Compound	Theory	d-band center position of Ir in the first atomic layer, with E_F as zero [eV]
(111) face of iridium	r2SCAN+rVV10	-2.32